First-principles data

## amorphous SiO2 with 4.1 OH/nm², (benzene)(1,3-cyclohexadiene)ruthenium adsorbed on a full inhibitor layer of acetic acid (bound by AcOH + OH* → C2H3O2* + H2O; 3.4 per nm²), less one molecule per cell,, slab cell with a surface area of 1.45 nm²
r²SCAN+rVV10 results
remark: one patch of a glass that a learned potential made; the slab has a lower form
d(H_ads–O_surf), shortest: 2.40 Å
Ru height of the precursor above the pristine layer's top heavy atom: 0.3 Å
sum of the Bader net atomic charges over the adsorbed molecule: 0.02 e

## amorphous HfO2 with 6.7 OH/nm², methanesulfonic acid adsorbed, slab cell with a surface area of 1.19 nm²
r²SCAN+rVV10 results
remark: one patch of a glass that a learned potential made
d(H_ads–O_surf), shortest: 1.44 Å
d(O_ads–H_surf), shortest: 2.26 Å
maximum O-H bond elongation upon adsorption: 9 %
sum of the Bader net atomic charges over the adsorbed molecule: -0.08 e